Within HISS, C_i near the SiO2/4H-SiC(1-100) interface (1.0 Å into the amorphous SiO2 from interface 1, bonded to 1 C + 1 O at charge +2, bonded to 1 O at charge -2) (remark: one site in one model; shallow levels aren't counted; includes a wider rearrangement of the stack; its rebonding leaves an atom further out short of a bond) is found to have an equilibrium defect charge at E_F − E_V = 0, referenced to the 4H-SiC valence band of 1 e and a q(E_F = E_C), 4H-SiC of -1 e.